Computed values

Task: estimate the r²SCAN result for NiIrIn₂ [P4/mmm].
Answer: width of hyperbolic range 0.00 eV and mean interband ε2 from 800 to 2500 nm 29

Task: estimate the r²SCAN result for ScMgPt₂Ga₄ [Amm2].
Answer: width of hyperbolic range 0.00 eV and mean interband ε2 from 800 to 2500 nm 36

Q: What does r²SCAN give for ordered CaGa₀.₈Al₀.₂ [P4/mmm]?
A: The width of hyperbolic range is 0.00 eV and the mean interband ε2 from 800 to 2500 nm is 12.

Task: estimate the r²SCAN result for Y₂Zn₃Sn₃ [Pmmm].
Answer: width of hyperbolic range 0.00 eV and mean interband ε2 from 800 to 2500 nm 42